Compound	Space group	Case	Method	Result
NaHgPO4	Cmcm, #63	free holes	r²SCAN with spin–orbit coupling	highest power factor over relaxation time (300 K) 24 ×10¹⁰ W/(m K² s); highest power factor over relaxation time (600 K) 37 ×10¹⁰ W/(m K² s); highest power factor over relaxation time (900 K) 40 ×10¹⁰ W/(m K² s)
TlTbS2	R-3m, #166	free holes	r²SCAN with spin–orbit coupling	highest power factor over relaxation time (with a coefficient of at least 100 microvolt per K, 900 K) 14 ×10¹⁰ W/(m K² s)